PBEsol ΔSCF on r²SCAN+rVV10 geometries predicts that a C atom (bonded to 2 H, C and Ga, and to Hf of the surface) of intact adsorbed GaEt3 on bare m-HfO2(001) surface (areal coverage of 0.95 per square nanometer) (remark: not checked against measurements; the surface is metastable, as it has a lower form) has a carbon 1s core-level binding energy shift relative to C with 2 H, C and Ga neighbours in gaseous triethylgallium of -0.24 eV.
HSE06 hybrid DFT gives vanadium (V, which isn't a vacancy) on Al's site in InAl7N8 in Cm (an ordered alloy, on the 4b site with 4 N neighbours at a mean 1.90 Å) (remark: less sure for a partly filled d or f shell; the host's gap may be too narrow; this method missed its lab check) a transition level ε(+/2+) measured from the VBM of 1.17 eV, a transition level ε(+/2+) measured down from the CBM of 3.37 eV, a transition level ε(0/+) measured from the VBM of 2.17 eV, a transition level ε(0/+) measured down from the CBM of 2.37 eV, a transition level ε(-/0) measured from the VBM of 4.28 eV and a transition level ε(-/0) measured down from the CBM of 0.26 eV.
r²SCAN+rVV10 gives ZrO2 with the monoclinic P21/c structure and dual cation substitution by La (3.12%) and V (3.12%) (σ = 0, single SQS configuration, Zr30LaVO64) an effective coordination number around O of 3.3 and an average first-shell bond length of O of 2.126 angstrom.
r²SCAN on HSE06 geometries predicts that a K_{Ga} center in wurtzite GaN in P6_3mc (charge -1, spin 1/2, about Cs symmetry, nucleus: K with 5 N at 2.33 to 3.12 Å, part of the defect, 2.33 Å from the atom with the most spin) (remark: the isotropic part lacks core polarization) has a ³⁹K isotropic hyperfine parameter a of 6.89 MHz and an anisotropic ³⁹K hyperfine constant b (A∥ = a + 2b) of 6.90 MHz.
RPBE on rescaled rev-vdW-DF2 geometries predicts that a single Al dopant replacing a host atom 1.5 Å under the W(100) surface (remark: the same calculation in rev-vdW-DF2 missed its lab check on pure metals) has an energy to replace one tungsten atom with aluminum using the elemental solids as reservoirs of 0.40 eV and a segregation energy relative to the equivalent site 4.6 Å below the surface (negative if this site is favored) of -0.06 eV.
GGA-PBEsol predicts that the band of the bend of OH bonded to Hf and Si (mixed with the Si-O stretch of OH bonded to Si; one mode per cell) at the reacting site before the step O-H* + O-Hf(OMe)3* → (O)2Hf(OMe)2* + MeOH (earlier: Hf(OMe)4 monomer binds at O-H and loses OMe as MeOH) on amorphous SiO2 surface with 4.1 OH groups per nm² (lateral cell size 1.5 nm²) (remark: not checked against measurements; one small patch, and a learned potential made the glass; rough, from few k-points) has an in-plane IR intensity per cell (x + y) of 390 km/mol.
GGA-PBEsol predicts that an unsupported 0.79-nm-thick nanosheet with (0001) faces, made of Co in P6_3/mmc (slab of 4 atomic layers, ordered O adlayer (9.6 atoms/nm²) on the top surface) (remark: this method missed its lab check on elements' work functions) has an average work function of the top and bottom surfaces of 5.56 eV.
r2SCAN meta-GGA gives the 12 Ga atoms in amorphous In-Ga-Zn oxide (In:Ga:Zn = 2:1:3) (defect-free, quenched sample 7) (remark: such values missed their lab check; a learned potential made the glass) a mean absolute ⁷¹Ga NQCC (C_Q) over all Ga nuclei of 16.0 MHz and a ⁷¹Ga QCC C_Q (mean magnitude over the 11 atoms with oxygen coordination number 4) of 15.7 MHz.
r²SCAN+rVV10 gives the clean p(2×2)-reconstructed Si(100) surface with asymmetric (buckled) dimers after uptake of 13.5 F atoms/nm² (lateral cell area of 1.18 nm²) (remark: a rebuilt layer, which a real surface needn't reach) a mean Bader charge of added F bonded to 1 Si of -0.86 e and an average F–Si distance for added F with 1 bonded Si neighbours of 1.584 angstrom.
r2SCAN meta-GGA gives an O atom (bonded to 4 Ga; 3.42 Å from the defect) at an O vacancy holding two H (charge +2; as one H on metal and a hydroxyl; the missing O was bonded to 3 Ga; nearest metals Ga at 1.9 Å, Ga at 2.3 Å, Ga at 2.5 Å, Ga at 2.7 Å and Ga at 2.9 Å) in amorphous Ga2O3 (remark: such values missed their lab check; a learned potential made the glass) a C_Q (e²qQ/h) of ¹⁷O of 2.44 MHz and an EFG tensor asymmetry of 0.56.
RPBE//rev-vdW-DF2 gives the reaction Rh(acac)(cod)* → Rh(cod)* + acac* on Rh(211) precovered with 7.3 CO per nm² (1.78 nm² cell, acac: acetylacetonate, cod: 1,5-cyclooctadiene) (remark: no saddle, and the path may rise further; the reactant is unbound in this method, so this means little) an E_a along the proposed path (from the adsorbed reactant) of 0.55 eV.
r²SCAN+rVV10 predicts that an isolated slab of 6 cation layers cleaved from bulk rutile SnO2 (P42/mnm) along the (110) plane (2×1 surface cell, no adsorbates) (remark: not checked against measurements) has a γ_surf (mean of both faces) of 1.54 J m-2, an energy above the bulk P42/mnm rutile phase of 343.8 meV per cation and an absolute electrostatic potential energy difference between the vacuum regions on either side of the slab of 0.00 eV.